DFT-PBEsol gives AlGaGe4Sb2 (I-4, no. 82) a K_0 of 56 GPa.

PET-MAD-S 1.6 (machine-learned potential) gives LuSi2Y (Pm, no. 6) a K_0 of 81 GPa.

MACE-MPA-0 (machine-learned potential) predicts that Co2GaGe2 (P-3m1, no. 164) has a K_0 of 146 GPa.

DFT (r2SCAN) predicts that AlCd2CuS4 (I-4, no. 82) has a K_0 of 72 GPa.

DFT (r2SCAN) gives Ge3O8Zr (P2, no. 3) a K_0 of 234 GPa.

hybrid DFT (HSE06) predicts that PbSe4Zn3 (Pm-3m, no. 221) has a K_0 of 66 GPa.

DFT-PBEsol predicts that InO3Sb (R3m, no. 160) has a K_0 of 79 GPa.

MACE-MPA-0 (machine-learned potential) predicts that CuHfPt2 (Pmmn, no. 59) has a K_0 of 194 GPa.